DFT results

V$_{3}$Ti$_{3}$Ge$_{5}$ (space group C2/m, no. 12) by r2SCAN → volume 14.8 Å³ per atom
TlPO3 (space group P-421c) by HSE06 → complexity factor of the electrons in HSE06 2, electron mass in HSE06, in the lightest direction 0.64 mₑ, electron mass in HSE06, in the heaviest direction 1.08 mₑ, least vertical distance from the electrons' band to the next, near its edge, in HSE06 0.12 eV, assured complexity factor of the electrons in HSE06 2, assured density-of-states mass of the electrons in HSE06 1.39 mₑ
TaZr$_{5}$N$_{6}$ (space group C2/m, no. 12), neutral nitrogen vacancy ($\mathrm{V_{N}}$), nitrogen chemical potential at its upper limit by r2SCAN → formation energy 3.14 eV
ordered ZrSn$_{0.25}$Si$_{1.75}$ (space group P$\bar{1}$, no. 2) by r2SCAN → surface energy of the lowest termination of the easiest face 0.96 J/m², work function of the lowest termination of the easiest face 4.60 eV